Calculations on gaseous ZnCl(StBu) (name: (tert-butanethiolato)chlorozinc) with G0W0@ωB97X-D3(BJ)//ωB97X-D3(BJ) (remark: not checked against measurements) yield a binding energy of occupied level 14 counted down from the HOMO, degenerate levels counted once of 18.4 eV, a binding energy of occupied level 15 counted down from the HOMO, degenerate levels counted once of 21.7 eV, a binding energy of occupied level 16 counted down from the HOMO, degenerate levels counted once of 22.8 eV, a binding energy of occupied level 17 counted down from the HOMO, degenerate levels counted once of 24.4 eV and a binding energy of occupied level 18 counted down from the HOMO, degenerate levels counted once of 26.2 eV.